Simulation summary

Calculations on BeZnSe2 (beryllium zinc selenide) (Pmc21, orthorhombic) with PET-MAD-S 1.6 (machine-learned potential) yield an energy relative to the Pmn21 structure of 4.41 meV/atom.
With DFT-LDA, we obtain for ZrTiSi2 (P21/m) (remark: doubtful: it includes the strain energy of another functional's geometry) an energy relative to the Pmn21 structure of 16.35 meV/atom.